{"formula": "Fe-Ni-Zn-Al compound FeNi2ZnAl2", "sg": "Pm, no. 6", "case": "+1% uniaxial deformation along [001]", "xc": "PET-OMat-S (machine-learned potential)", "E(ε) − E(0) [meV atom⁻¹]": 0.533, "σ (uniaxial, tension positive) [GPa]": 1.446}